Calculated properties

## monoclinic Ga<sub>2</sub>O<sub>3</sub>, Si atom occupying an O lattice site (Si<sub>O</sub>), O site with CN = 3 (two neighbors are tetrahedral Ga), charge 0, Si off-center after relaxation, defect density 1E20/cm3
r2SCAN + T-matrix and Boltzmann transport results
remark: this method missed its lab check
average defect scattering rate of 1.5 THz phonons from the force-constant difference alone: 2.7 ns⁻¹
average defect scattering rate of 2 THz phonons from the force-constant difference alone: 13 ns⁻¹
average defect scattering rate of 3 THz phonons from the force-constant difference alone: 120 ns⁻¹
average defect scattering rate of 4 THz phonons from the force-constant difference alone: 120 ns⁻¹
average defect scattering rate of 6 THz phonons from the force-constant difference alone: 130 ns⁻¹